Simulation summary

compound; space group; theory; main component Vzz of the EFG tensor at Rb [×10²¹ V/m²]; Rb-site field-gradient asymmetry parameter; magnitude of CQ(Rb) [MHz]; highest Rb NQR frequency [MHz]; main component Vzz of the EFG tensor at Li [×10²¹ V/m²]; Li-site field-gradient asymmetry parameter
monoclinic RbLi2Ga2(BO3)3; #13; r²SCAN; 4.38; 0.62; 14.1; 7.51; -0.157; 0.52